Calculated properties

| formula | symmetry | system | theory | remark | result |
|---|---|---|---|---|---|
| La₄N₂Se₃ | C2/c, monoclinic | Sb_Se defect (14-fold site), 1 in 12 | PBEsol | - | substitution energy 3.30 eV |
| Sc₂PdCu | Fm3̄m, cubic | Oᵢ[0] defect, 32-atom cell, from the pure elements | MS0 | doubtful: it includes the strain energy of another functional's geometry | defect formation energy -3.84 eV |